DFT results

Within r²SCAN, a V_In centre in the near-interface region of Al2O3 on cation-terminated In0.5Ga0.5As(001) (9.3 Å into the In0.5Ga0.5As from interface 2, the lower cation-terminated (001) face of In0.5Ga0.5As against Al2O3, at a site bonded to 4 As) (remark: one site in one model; the defect moves or rebonds away from this site; the same calculation in HSE06 missed its lab check) is found to have a (+1/-2) charge transition level above the VBM of In0.5Ga0.5As of 0.17 eV.
Within RPBE//rev-vdW-DF2, the reaction Ru(dmpd)2* → Ru(CH3C(CH)CHC(CH2)CH3)(dmpd)* + H* on Ru(0001) precovered with 7.5 O per nm² (1.59 nm² cell, dmpd: 2,4-dimethylpentadienyl) (remark: any barrier to entering the layer is left out) is found to have an apparent activation barrier, referenced to the gas-phase reactant of 1.99 eV.